Calculated properties

r²SCAN+U predicts that Zr$_{10}$IrVO$_{24}$ [P1, No. 1] has a cell volume per atom of 11.6 Å³ per atom.
HSE predicts that VO$_{2}$Cl [P4/n, No. 85] has a calculated E$_{g}$^dir of 2.85 eV.
HSE predicts that Tl$_{2}$Zn$_{5}$Te$_{6}$ [P$\bar{4}$m2, No. 115] has a calculated VBM–CBM gap of 0.86 eV.
r²SCAN predicts that MoO3 [I41/a] has a magnetization M of 0.00 μB per atom.